DFT results

1. KAu3Sn3 (#59): HSE06 (remark: doubtful: it includes the strain energy of another functional's geometry) E_f -0.25 eV per atom
2. ScTi3Co6Ni2 (#160): r2SCAN (remark: doubtful) E_f -0.29 eV per atom
3. ZrCuGa (#62): LDA (remark: doubtful: it includes the strain energy of another functional's geometry) E_f -0.51 eV per atom
4. CsRbH2BrCl3 (#5): HSE06 E_f -1.29 eV per atom